First-principles data

Crystal; System; Functional; Working capacity (WC) [mmol/g]
SiO2 of zeolite framework type ATO at a temperature of 402 K and a pressure of 4 bar; 20% Xe in Kr, desorption at 0.02 bar; VASP (PBE-TS); 0.668